First-principles data

formula; space group; case; functional; remark; result
CoNiAl₂; P4/mmm; -; LDA+SOC; -; DOS within ~0.2 eV of E_F 0.584 states/eV per atom
Ni₂Al₃; I4/mmm; +2.4% uniaxial deformation along [100], cell otherwise fixed; PBEsol; -; "DOS within ~0.2 eV of E_F 0.272 states/eV per atom; strain energy E_s 3.846 meV per atom; uniaxial stress (tension positive) 4.125 GPa"
LaRhNiSnSb; P4/nmm; -; r2SCAN; -; DOS within ~0.2 eV of E_F 0.622 states/eV per atom
Ru₄Cu; Immm; biaxially strained by +1.2% in the (001) plane; PBEsol; -; "DOS within ~0.2 eV of E_F 1.059 states/eV per atom; strain energy E_s 6.871 meV per atom; average in-plane stress (tensile positive) 6.800 GPa"
cobalt digermanide (CoGe₂); C2/m; -; PBEsol; -; DOS within ~0.2 eV of E_F 0.471 states/eV per atom
MnCr₂Co₅; Cmmm; -; WC; -; DOS within ~0.2 eV of E_F 1.129 states/eV per atom
Cu2CrGeSe4; I-42m; -1.5% biaxial strain in the (001) plane; PBEsol; -; "DOS within ~0.2 eV of E_F 0.515 states/eV per atom; spin polarization near the Fermi level 60.55 %; max. atomic spin moment m_s 3.138 μB; strain energy E_s 1.593 meV per atom; average in-plane stress (tensile positive) -0.686 GPa"
Nb₂Mo₂CN₃; P3m1; uniaxially strained by +2.4% along [0001]; r2SCAN+rVV10; -; DOS within ~0.2 eV of E_F 0.332 states/eV per atom
aluminum diboride (AlB₂); P6/mmm; +2% uniaxial deformation along [11̄00], cell otherwise fixed; LDA; -; "DOS within ~0.2 eV of E_F 0.121 states/eV per atom; strain energy E_s 5.960 meV per atom; uniaxial stress (tension positive) 11.36 GPa"
NbMo₃; Immm; -; PBEsol; -; "DOS within ~0.2 eV of E_F 0.512 states/eV per atom; average Fermi velocity 7.559 10⁵ m/s"
Co2In2SnSb; R3m; -; r2SCAN+rVV10; -; DOS within ~0.2 eV of E_F 0.660 states/eV per atom
Fe₄STe₃; P4mm; (001) plane strained biaxially by +4.5%, remaining dimensions unchanged; LDA; -; "DOS within ~0.2 eV of E_F 0.836 states/eV per atom; spin polarization near the Fermi level 14.71 %; max. atomic spin moment m_s 2.164 μB"
GaCoF₆; R3̄; -; PBEsol; doubtful: the average over energy may be far from the value at the Fermi level itself, and can even change the other way; DOS within ~0.2 eV of E_F 0.767 states/eV per atom
Mg₃TiRh₄; P4/mmm; uniaxially strained by +3.6% along [001]; PBEsol; -; "DOS within ~0.2 eV of E_F 0.389 states/eV per atom; uniaxial stress (tension positive) 4.884 GPa"
Pt₂TaS₆; C2/m; -; LDA; -; DOS within ~0.2 eV of E_F 0.555 states/eV per atom
Zr₅WZn₂; I4/mmm; -; LDA; -; DOS within ~0.2 eV of E_F 1.089 states/eV per atom
ZrTi₅C₄; P3m1; -; HSE12s; -; DOS within ~0.2 eV of E_F 0.224 states/eV per atom
RuPt₄NiSi₄; Amm2; +1% uniaxial deformation along [100], cell otherwise fixed; HSE06; -; DOS within ~0.2 eV of E_F 0.355 states/eV per atom
V₃Al; P4/mmm; -; HSEsol; -; "DOS within ~0.2 eV of E_F 0.463 states/eV per atom; average Fermi velocity 3.283 10⁵ m/s; total-energy difference E − E_P63/mmc -80.63 meV per atom"
Ti8Cr; I4/mmm; -; HSE06; -; DOS within ~0.2 eV of E_F 1.062 states/eV per atom
Ni₂Se₃; R3̄; -; optB86b-vdW; -; DOS within ~0.2 eV of E_F 0.601 states/eV per atom
Zr₂Ta₃Cr; R3̄m; constrained to the Zr₂V₃Cr lattice; r2SCAN; -; DOS within ~0.2 eV of E_F 1.129 states/eV per atom
IrCu; Pm3̄m; -; r2SCAN+SOC; -; "DOS within ~0.2 eV of E_F 0.951 states/eV per atom; max. atomic spin moment m_s 0.678 μB; maximum on-site orbital magnetic moment (absolute value) 0.157 μB"
cubic TiLaO3; Pm-3m; -; r2SCAN; -; DOS within ~0.2 eV of E_F 0.414 states/eV per atom
Sc₃N; R3̄c; biaxially strained by -1% in the (101̄0) plane; r2SCAN; -; "DOS within ~0.2 eV of E_F 1.139 states/eV per atom; strain energy E_s 2.238 meV per atom; average in-plane stress (tensile positive) -1.889 GPa"
W₃Sn; Pm3̄n; -; PBEsol; -; "DOS within ~0.2 eV of E_F 0.534 states/eV per atom; polycrystalline shear modulus in the Voigt-Reuss-Hill approximation 118.1 GPa; VRH Young's modulus 307.9 GPa; elastic stiffness constant C11 484.6 GPa; elastic stiffness constant C12 150.2 GPa; elastic stiffness constant C44 93.25 GPa"
HfPd₂NiGe₂; P4̄m2; -; r2SCAN; -; DOS within ~0.2 eV of E_F 0.627 states/eV per atom
Na₂NiH₄; I4/mmm; -; r2SCAN; -; "DOS within ~0.2 eV of E_F 0.134 states/eV per atom; elastic stiffness constant C13 24.42 GPa; elastic stiffness constant C33 54.24 GPa; elastic stiffness constant C44 26.32 GPa"
BaAg₅; P6/mmm; -; LAK; -; DOS within ~0.2 eV of E_F 0.517 states/eV per atom
Pt₃Mn₄; R3; 20 GPa; PBEsol; "not the ground state; doubtful: the cells may be in different spin or electronic states, so their differences needn't come from the stated change"; "DOS within ~0.2 eV of E_F 1.185 states/eV per atom; spin polarization near the Fermi level 6.44 %; max. atomic spin moment m_s 1.240 μB"
La₃Cu₂Sn₄; C2/m; (100) plane strained biaxially by +2%, remaining dimensions unchanged; HISS; -; "DOS within ~0.2 eV of E_F 0.310 states/eV per atom; strain energy E_s 12.06 meV per atom; average in-plane stress (tensile positive) 3.436 GPa"
MgScIr₄; F4̄3m; uniaxially strained by -0.5% along [111]; HSE12s+SOC; -; DOS within ~0.2 eV of E_F 0.704 states/eV per atom